Compound	Symmetry	System	Theory	Remark	Net moment [μB per atom]
tetragonal LiLaRu2O6	P4/mmm	-	PBE	-	0.14
Cs3CuF5	P4/mbm	+3% uniaxial strain along [110]	r²SCAN	-	0.11
hexagonal CsTiBr3	P63/mmc	-	PBEsol	doubtful: the k-mesh, or the interpolation on it, may be too coarse	0.28
γ-Co2SiO4	-	+1.5% equibiaxial strain in (001)	LDA	-	0.86